DFT results

We ran HSE06 hybrid DFT on the random-alloy phase of Al0.25Ga0.75N (space group P63mc, #186) and found that its calculated band gap with SOC is 3.74 eV and its calculated band-gap bowing is 0.29 eV. As measured, Al0.25Ga0.75N (alloy) has an optical gap of 4.2 eV (film, nanostructure, 10 K, approximate absorption edge, waveguide layer in GaN quantum dot heterostructure, photoluminescence excitation).